Simulation summary

PBE0-D3(BJ)//ωB97X-D3(BJ) predicts that the gas-phase dissociative ionization e⁻ + Sc(allyl)3 → Sc(allyl)2⁺ + allyl + 2 e⁻ (remark: not checked against measurements) has an Eth (thermochemical, 0 K) of 8.12 eV.
DD-PBE0 on HSE06 geometries gives Cr on Hf's site in HfZrO4 [Pc] (polar orthorhombic phase, Hf and Zr in alternate (001) planes, charge -1, spin 3/2, about C1 symmetry, nucleus: O with 1 Cr at 2.05 Å, 1 Zr at 2.12 Å and 1 Hf at 2.13 Å, 2.05 Å from the atom with the most spin) (remark: the sign means little, as η is near 1) an electric quadrupole interaction constant eQV_zz/h of O-17 of -2.45 MHz.
LAK on r2SCAN+rVV10 geometries predicts that V-doped 2H-WSe2 (P63/mmc, 12.5% of W sites substituted, 2.0×10²¹ cm⁻³) (layered bulk, neutral dopants in a periodic supercell, undoped r2SCAN+rVV10 lattice parameters, without SOC) (remark: the same calculation in HSE06 missed its lab check; the sampled k-points may miss some valleys) has a hole effective mass from the plasma frequency (undoped host in jellium, same p) of 0.886 m0 and an unscreened intraband plasma energy ħω_p of the undoped host cell charged with an equal number of holes in jellium of 1.77 eV.
binary-encounter-Bethe (BEB) theory on Hartree-Fock orbitals with an ωB97M-V threshold predicts that gaseous InF(OH)2 (name: fluorodihydroxoindium) (remark: this method missed its lab check) has a maximum total ionisation cross section by electron impact of 7.95 Å².
PBE0-D3(BJ) on r2SCAN+rVV10 geometries predicts that the reaction B-N + HBr → B-Br + H-N of one molecule with one B-N bond in sp²-hybridized amorphous BN (one representative bond, d(B–N) = 1.44 Å, forming ∠B–N–B = 110° and 119°, attacked B bound to 3 N, leaving N to 3 B) (remark: the glass is a bond-switching model) has a theoretical zone-centre energy gap of the cell prior to the molecule's arrival of 4.03 eV, a theoretical Γ-point electronic gap of the cell in the initial state (molecule in place, not yet reacted) of 4.08 eV and a theoretical Eg (supercell, Γ, product state) of 4.02 eV.
HSE06 gives a complex of a Si vacancy and H in an interstitial position (V_Si–H_i) in 4H-SiC (at the h site of Si, total magnetic moment 2 μ_B for q = -1 and 1 μ_B for q = -2, metastable configuration for q = -2) (remark: the spin is unsure; from an extrapolated curve; such barriers missed their lab check, and real ones can be far lower) a classical barrier for electron capture at charge state -1 (configuration-coordinate diagram) of 0.12 eV.
HISS gives an O vacancy holding one H in amorphous Sn-Zn oxide (Sn:Zn = 1:1) (remark: a learned potential made the glass; not checked against measurements) a site-to-site standard deviation of the H incorporation energy into the vacancy from H2 gas, per H, q = 0 (empty) and q = +1 (filled), EF at the CBM of 0.46 eV and a site-to-site standard deviation of the H incorporation energy into the vacancy from H2 gas, per H, q = +2 (empty) and q = +1 (filled), EF at the CBM of 0.37 eV.
transition-state theory with Eckart tunneling on r2SCAN-D4//ωB97X-D3(BJ) predicts that the gas-phase abstraction Sc(Me-amd)3 + H → Sc(CH3NC(CH3)NCH2)(Me-amd)2 + H2 (Me-amd: N,N'-dimethylacetamidinate) (remark: not checked against measurements) has a log₁₀ of the second-order rate constant (cm³ molecule⁻¹ s⁻¹) in the infinite-pressure limit at 100 °C of -8.7, a log₁₀ of the second-order rate constant (cm³ molecule⁻¹ s⁻¹) in the infinite-pressure limit at 200 °C of -8.8, a log₁₀ of the second-order rate constant (cm³ molecule⁻¹ s⁻¹) in the infinite-pressure limit at 300 °C of -8.9 and a log₁₀ of the second-order rate constant (cm³ molecule⁻¹ s⁻¹) in the infinite-pressure limit at 400 °C of -9.0.
r2SCAN + T-matrix and Boltzmann transport gives a Na-for-In substitution (NaIn) in rhombohedral ZnInGaO4 [R3m] (RTA, T = 300 K, defect concentration 1×10²⁰ cm⁻³, charge state 0, ordered model) (remark: this method missed its lab check; the real, disordered material conducts heat much less well) a ν at 50% cumulative κL of 1.3 THz and a phonon mean-free-path threshold below which 50% of heat conduction occurs of 190 nm.
RPBE gives Mo diffusion along the coincidence interface of Rh(111) with Ti-terminated TiN(111) (matched at 16:13 surface cells, rotated by 13.9°, TiN strained by -0.4% and -0.4%) (remark: the same calculation in r2SCAN missed its lab check; an idealized interface; metastable, as the host can rebuild around the defect) an Em of the substitutional Mo–Rh vacancy pair along [-101] of 2.13 eV and an Em of the substitutional Mo–Rh vacancy pair along [1-21] of 2.13 eV.
optB88-vdW//rev-vdW-DF2 gives scission of surface-bound CCCHC(O)CO into surface-bound CCCHCO and CO on Rh(100) (remark: the same calculation in rev-vdW-DF2 missed its lab check) an energy barrier for the surface reaction from the adsorbed initial state of 0.26 eV.
r²SCAN gives Si on Ga's site at the Sb core of the 30° Shockley partial in GaSb [F-43m] (Burgers vector 1/6⟨112⟩, line along ⟨110⟩, glide plane (111), core structure: glide set, with its core atoms paired along the line, one defect per 17.3 Å of line) a dNN(Si) at the dislocation core, q = +1 of 2.58 Å, a Löwdin charge on Si at the dislocation core in charge state +1 of 0.02 e, a core-centre distance of the minimum-energy site, charge +1 of 7.4 Å and a percentage excess in Voronoi volume, in the pristine core, at its preferred site in charge state +1 of -2.6 %.
HSE06 on r2SCAN geometries gives an O atom (bonded to 1 In and 2 Ga; 2.51 Å from the defect) at interstitial H (charge +1; as a hydroxyl; nearest metals Ga at 2.5 Å, In at 2.6 Å, Ga at 2.6 Å, Ga at 2.7 Å and In at 2.8 Å) in amorphous In-Ga oxide (In:Ga = 1:1) (remark: such values missed their lab check; a learned potential made the glass; includes a lasting rearrangement of the glass) a ¹⁷O quadrupole coupling constant (C_Q) of 4.67 MHz.
r2SCAN with half a core hole gives an O atom (of a hydroxyl; neighbours Zn at 1.98 Å (which has 4 O), Zn at 2.07 Å (5 O), Zn at 2.40 Å (5 O); H at 0.977 Å; 0.98 Å from the defect) at interstitial H (charge +1; as a hydroxyl; nearest metals Zn at 2.4 Å, Zn at 2.5 Å, Zn at 2.6 Å, Zn at 2.8 Å and Zn at 2.8 Å) in a-GaZnO (Ga:Zn = 1:5) (remark: such values missed their lab check; a learned potential made the glass) an O K-edge XANES onset shift (same atom, with defect minus without) of 1.77 eV and a defect-induced shift of the same atom's O K-edge absorption centroid of 1.15 eV.
r²SCAN gives polar orthorhombic (Pca21) HfO2 with Lu on 6.25% of the cation sites and compensating vacancies on 1.56% of the O sites ((111) film, +2% biaxial strain, Hf30Lu2O63 SQS cell, homogeneous polarization switching via the tetragonal phase) (remark: the same calculation in r2SCAN+rVV10 missed its lab check; real films switch at far lower fields) an intrinsic coercive field from the maximum slope of the switching path, forward of 9.6 MV/cm and an ideal coercive field from the steepest point of the switching energy profile, backward of 10.5 MV/cm.
ωB97M-V/SMD//B3LYP-D4 predicts that aqueous hydrolysis of the Si–O bond in the Al silicate model cluster Si(OH)3-OAl(OH)2(H2O) with the assistance of H3PO4 (associative pathway, 3 additional explicit waters, etchant concentration 1 mol/L) (remark: this method missed its lab check; the metal has fewer neighbors than in many solids, so may react far more easily than its film; the metal may hold too few waters; forms with a further bridge, which can be much lower, were left out) has a Gibbs free energy of activation ΔG‡ at 25 °C for the greatest climb from the reactants or any previously reached minimum of 84.0 kJ/mol and a log10(k_Eyring/s⁻¹) per bond at 25 °C with 1 mol/L etchant of -1.9.
HSE06 on r2SCAN geometries predicts that a Ga atom (bonded to 4 O; 3.64 Å from the defect) at interstitial H (charge +1; as a hydroxyl; nearest metals Ga at 2.4 Å, Zn at 2.5 Å, Ga at 2.6 Å, Ga at 3.0 Å and Ga at 3.1 Å) in a-GaZnO (Ga:Zn = 2:1) (remark: such values missed their lab check; a learned potential made the glass) has a ⁷¹Ga quadrupolar coupling constant C_Q of 7.9 MHz.
RPBE-D3//r2SCAN+rVV10 gives pyridine adsorbed on GaN(10-10), with one NH2 on each top Ga and one H on each top N (not dissociated, surface concentration 1.01E14 cm-2) (remark: not checked against measurements) an adsorption energy E_ads (negative = exothermic) of -0.50 eV.
r2SCAN+rVV10 predicts that wurtzite AlN doped with Ca on 6.25% of cation sites and charge-compensated by vacancies on 2.08% of the N sites (zero pressure, single Al45Ca3N47 SQS realization, uniform (no nucleation or domain walls) switching through the layered hexagonal structure) has a V‡ per cation site of 20.33 Å^3, a c/a (TS) of 1.297 and a theoretical bandgap energy (at the transition state) of 1.5 eV.
rev-vdW-DF2//r2SCAN+rVV10 predicts that the removal of one surface atom as SiBr4(g) on initially unpassivated silicon (111), 2×2 adatom model with rest atoms, after adsorbing 11.7 bromine atoms per nm² (lateral cell area of 1.53 nm²) (remark: not checked against measurements; a rebuilt layer, which a real surface needn't reach; an upper bound; this coverage is unstable against its neighbours, or a lower structure was missed) has an energy required for removal at the least strongly held site found, any ligands being taken from the surface of 0.64 eV.
r2SCAN+rVV10 predicts that the band of the bend of OH bonded to two Hf (mixed with the antisymmetric Hf-O stretch of OH bonded to two Hf; symmetric Hf-O stretch of OH bonded to two Hf; the 4th highest in wavenumber of 5 such; one mode per cell) at the reacting site before the step O-H* + HfCl4 → O-HfCl3* + HCl on hydroxylated monoclinic HfO2(001), with 7.6 bridging OH per nm² (1.1 nm² cell) (remark: less sure, as it couples to atoms that were held) has a relative contribution of the named vibration to the band of 39 %.
LAK with a full core hole on r2SCAN geometries predicts that an O atom (neighbours Ga at 1.81 Å (which has 4 O), Zn at 1.94 Å (3 O), In at 2.09 Å (5 O); 2.86 Å from the defect) at an O vacancy (charge 0; the missing O was bonded to 1 Ga and 3 Zn; nearest metals Zn at 1.6 Å, Ga at 1.7 Å, Zn at 2.3 Å, Zn at 2.5 Å and In at 3.2 Å) in a-InGaZnO (In:Ga:Zn = 3:2:1) (spectral broadening 1 eV, measured ZnO peak used as the energy calibration standard) (remark: such values missed their lab check; a learned potential made the glass) has an E_onset (O K-edge, σ = 0.25 Mb) of 532.16 eV, a center of gravity of the O K-edge absorption from 528 to 548 eV of 538.50 eV, a position of the 1st of 3 absorption peaks at the O K edge of 534.1 eV, an O K-edge absorption peak energy (2nd of 3 peaks) of 537.5 eV and an energy of the 3rd of 3 peaks in the O K-edge XAS spectrum of 544.2 eV.
HSE06 gives oxygen-vacancy–nitrogen complex near the interface of an amorphous SiO2 film on amorphous InGaZnO4 (a-InGaZnO4 side of interface 1, d = 2.2 Å) (remark: one site in one model; the glass itself may hold the carrier; the passivant doesn't stay bonded at the defect; includes a wider rearrangement of the stack; an unsure charge correction; this method missed its lab check) a +5/+2 CTL referenced to the VBM of amorphous InGaZnO4 of 1.72 eV.
binary-encounter-Bethe (BEB) theory on G0W0 levels//ωB97X-D3(BJ) gives gaseous TeOBr (name: bromooxotellurium) (remark: not checked against measurements) a σ_ion (total, electron impact, 70 eV) of 10.5 Å², a σ_ion (total, electron impact, 100 eV) of 9.99 Å², a σ_ion (total, electron impact, 200 eV) of 7.69 Å², a σ_ion (total, electron impact, 500 eV) of 4.40 Å² and a σ_ion (total, electron impact, 1000 eV) of 2.64 Å².
HSE06-D3(BJ)//r2SCAN+rVV10 predicts that the reaction Fe* + 2 Cl* + 2 CO(g) → Fe vacancy + FeCl2(CO)2(g) at a top Fe atom (originally bonded to 5 Cl) on FeCl2(10-14) surface (lateral cell area of 1.50 nm²) (remark: not checked against measurements; includes a rearrangement of the surface; the vacancy's form may be peculiar to r2SCAN+rVV10) has an overall reaction energy per removed atom of 2.31 eV.
r2SCAN+rVV10 predicts that a zero-bias MIM junction of FE Hf0.5Zr0.5O2(001) (Pca2_1) with Mo(110) on both sides (8 cation planes thick, ordered alloy, bcc Mo strained to fit the film, abrupt single-domain model, polarization counted from cubic fluorite, with Nb in place of the metal of the electrode's first plane at its top interface, polarized toward the top interface, at the interface that the polarization points away from) (remark: not checked against measurements) has a 2D density of Zr(film)···Mo(electrode) close contacts of 13.9 per nm², a minimum d(Zr–Mo) across the interface (film Zr, electrode Mo) of 2.95 Å and an average Zr(film)–Mo(electrode) contact distance of 3.39 Å.
binary-encounter-Bethe (BEB) theory on G0W0 levels//ωB97X-D3(BJ) gives gaseous OsI4 (name: osmium tetraiodide) (remark: not checked against measurements) a maximum total ionisation cross section by electron impact of 29.1 Å² and an E(σ_max) for electron-impact ionization of 54 eV.
HSE06 predicts that an O vacancy in the near-interface region of the SiO2/4H-SiC stack with polar interfaces, model 3 (2.7 Å deep in amorphous SiO2 measured from interface 1, SiO2 on the (0001) Si face of 4H-SiC, site bonded to 2 Si atoms) (remark: one site in one model) has a net spin moment, q = +1 of 1 Bohr magnetons, a shortest Si···Si separation across the vacancy, charge state +1 of 3.79 Å and a Hirshfeld spin population of the most spin-polarized atom, Si, charge state +1 of 0.69 Bohr magnetons.
r²SCAN predicts that C on Si's site next to Ge on Si's site in β-Si3N4 [P63/m] (net spin 0 μB at charge -2 and 1 μB at charge -3, in a metastable form at charge -2) (remark: one charge is never the lowest (negative U); one vibration describes it poorly; such values missed their lab check) has a Huang–Rhys factor for lattice relaxation after the charge-state change -3 → -2, evaluated in charge state -2 of 23, an effective mode energy in charge state -2, one-dimensional -2/-3 configuration coordinate of 56 meV, an effective mode energy in charge state -3, one-dimensional -2/-3 configuration coordinate of 51 meV and a FWHM at 0 K of the luminescence from hole capture by a centre of charge -3 of 0.41 eV.
PBEsol on rescaled r2SCAN geometries gives a freestanding 1.39 nm (0001) film of hexagonal Ti [P63/mmc] (thickness of 6 atomic planes) (remark: functionals differ widely on its moments) a largest local magnetic moment on any atom of 0.13 Bohr magnetons, a minimum atomic magnetic moment m_min (negative when opposite to the largest moment) of -0.03 Bohr magnetons and a sum of local magnetic moments per 6-atom cell of 0.22 Bohr magnetons.
r2SCAN+rVV10//rev-vdW-DF2 predicts that the reaction HfCp2NCl* → HfCp2N* + Cl* on Hf/N-terminated HfN(100) (remark: this method puts whole depositions too far uphill; an adsorbate's ring lies on the surface, and has nearly left its metal) has a surface reaction energy ΔE, each adsorbate in its own cell of -0.73 eV.
rev-vdW-DF2 predicts that the reaction CH3CH2CH2* → CH3CHCH2* + H* on Sc/Si-terminated ScSi(010) (axes c < a < b) (remark: this method missed its lab check) has an energy barrier for the surface reaction from the adsorbed initial state of 0.79 eV.